Crystal & Symmetry & Theory & Result \\
\hline
cubic RbNiF3 & No. 221 & HSE & high-frequency dielectric constant ε∞ 2.42; refractive index n 1.55; linear birefringence 0.000; normal-incidence reflectance below the band gap 0.047; clamped-ion polarisability 5.20 Å³ per formula unit \\
Mg14 Mn1 Ni1 O16 & No. 47 & HSE & high-frequency dielectric constant ε∞ 3.23; refractive index n 1.80; linear birefringence 0.037; normal-incidence reflectance below the band gap 0.081; clamped-ion polarisability 30.6 Å³ per formula unit \\
Al1 Fe1 Rh1 Ti1 & No. 216 & HSE & high-frequency dielectric constant ε∞ 22.6; refractive index n 4.75; linear birefringence 0.000; normal-incidence reflectance below the band gap 0.426; clamped-ion polarisability 10.9 Å³ per formula unit \\
Ba2 Cu1 Hg1 O4 & No. 123 & r2SCAN and HSE06 & high-frequency dielectric constant ε∞ 4.17; ε_ion 6.72; refractive index n 2.04; linear birefringence 0.107; normal-incidence reflectance below the band gap 0.117; clamped-ion polarisability 17.8 Å³ per formula unit \\